Simulation summary

tetragonal Y2Os [I4/mmm] was studied in r²SCAN, where its computed electronic band gap equals 0.0 eV.
tetragonal K2GaAlTe4 [I-42m] was studied in G0W0 with spin-orbit coupling, where its computed electronic band gap equals 2.3 eV.
Within r2SCAN+rVV10, RbK2F7 [C2/m] is found to have a calculated density of 3.14 g/cm^3 and an energy of cohesion of 2.75 eV per atom.
La2Ge [I4/mcm] was studied in GGA-PBE, where its cell volume per atom equals 31 Å^3/atom.
orthorhombic Ba2ZnI2Cl4 [Fmm2] was studied in r2SCAN+rVV10, where its magnetization M equals 0.0 μB/atom.
tetragonal LiBaIn3 [I-4m2] was studied in r²SCAN, where its frequency of the highest optical mode at q = 0 neglecting LO–TO splitting equals 278 cm^-1, its lowest optic-mode frequency ω_opt,min equals 51 cm^-1 and its frequency of Ba vibrating in phase with its periodic images equals 72 cm^-1.
Within HSE06, chalcopyrite CdGeAs2 [I-42d] is found to have a computed electronic band gap of 0.5 eV. Experiment gives it a band gap of 0.53 eV (0 K).
monoclinic Li2ZnAl2O5 [Cc] was studied in GGA-PBEsol, where its computed electronic band gap equals 3.5 eV.
CsWAsO6 [P3] was studied in r²SCAN, where its calculated density equals 5.37 g/cm^3, its energy relative to competing phases equals 94 meV/atom and its energy of cohesion equals 5.07 eV per atom.
Within r2SCAN, averaged at 300 K, ilmenite-type ZnSnO3 [R-3] is found to have an average effective mass of holes of 3.45 mₑ.
triclinic TlGaSn2Se6 [P1] was studied in r2SCAN+rVV10, where its ΔH_f equals -0.5 eV per atom.
Within GGA-PBEsol, rhombohedral Ni3N [R-3c] is found to have a resistivity of a square wire of width 8 nm at 300 K of 33.1 μΩ cm.
rhombohedral KIn(SO4)2 [R-3] was studied in r²SCAN, where its computed electronic band gap equals 5.0 eV.
orthorhombic PbMgSi2Se6 [Fdd2] was studied in r2SCAN+rVV10, where its computed electronic band gap equals 1.7 eV.
Within r²SCAN, rhombohedral SrThO3 [R3c] is found to have a magnetization M of 0.0 μB/atom.
TiP-type HfP [P63/mmc] was studied in GGA-PBEsol, where its resistivity of a square wire of width 8 nm at 300 K equals 44.7 μΩ cm.
tetragonal ordered Rb0.5Na0.5H [P4/nmm] was studied in r2SCAN+rVV10, where its magnetization M equals 0.0 μB/atom.
rhombohedral Rb2Ba2PI3 [R-3m] was studied in r2SCAN+rVV10, where its computed electronic band gap equals 1.7 eV.
Within r²SCAN, orthorhombic KNaPdTe2 [Cmc21] is found to have a ΔH_f of -0.9 eV per atom.
olivine-type Cd2GeO4 [Pnma] was studied in r²SCAN, where its ΔH_f equals -1.6 eV per atom.
ilmenite-type MgSnO3 [R-3] was studied in HSE06, where its computed electronic band gap equals 4.5 eV. When MgSnO3 (phase not stated) is measured, the optical gap is 3.38 eV (film, direct allowed, spray-deposited from 1:1 Mg:Sn solution, annealed at 500 C, Tauc plot).
Within r²SCAN, monoclinic KNbB2O6 [Cc] is found to have a calculated density of 3.12 g/cm^3, an energy relative to competing phases of 8 meV/atom and an energy of cohesion of 6.36 eV per atom.
hexagonal NaY3SiS7 [P63] was studied in r²SCAN, where its computed Kane energy E_P of the lowest direct interband transition equals 0.02 eV.
rocksalt ThC was studied in HSE06 with spin-orbit coupling, where its SOC-included electronic gap at the HSE06 level equals 0.00 eV, its signed inversion gap at the HSE06 level (positive if normal, negative if inverted) equals -1.89 eV and its topological gap (HSE06) equals 0.00 eV.